CuGa5S8 (space group P-42m)
functional: r2SCAN+rVV10
bulk modulus: 56 GPa

orthorhombic Au2 Ir1 Pd6 Zn9 (space group Cmmm, #65)
functional: r2SCAN meta-GGA
net moment: 0.00 μB per atom

rock-salt BaS (space group Fm-3m), start: r²SCAN
functional: GW (G₀W₀@r2SCAN)
theoretical band gap: 3.90 eV
experimental value: band gap = 3.78 eV

maslovite (BiPtTe), (100)-oriented surface, slab: large
functional: the study of adsorption in BEEF-vdW (on RPBE's structures)
spread of the adsorption energy of H over BEEF-vdW's ensemble: 0.08 eV
spread of the adsorption energy of CO over BEEF-vdW's ensemble: 0.12 eV
spread of the adsorption energy of H less that of CO over BEEF-vdW's ensemble: 0.09 eV

orthorhombic Ca23 O32 Ta1 Tl1 Zr3 (space group Fmm2, #42)
functional: r2SCAN0
density: 3.99 g/cm³
energy above competing phases: 36 meV/atom

tetragonal Ga2 O6 Sr3 (space group I4/mmm, #139)
functional: HSE06 hybrid DFT
theoretical band gap: 2.86 eV

tetragonal Bi1 Cd1 Cl1 O2 (space group P4mm, #99)
functional: r2SCAN+rVV10
energy above competing phases: 36 meV/atom

hexagonal B1 Fe4 Sc1 (space group P6/mmm, #191)
functional: r2SCAN meta-GGA
bulk modulus: 162 GPa